| formula | case | method | remark | desorption energy of the etch product [eV] |
|---|---|---|---|---|
| α-AlF₃(01-12) at its sixfold-coordinated site | reaction Al(hfac)2* + F* → Al vacancy + AlF(hfac)2(g) at a top Al atom (originally bonded to 6 F), 1.92 nm² supercell | HSE06-D3(BJ)//r2SCAN+rVV10 | not checked against measurements; a state may be metastable | 4.74 |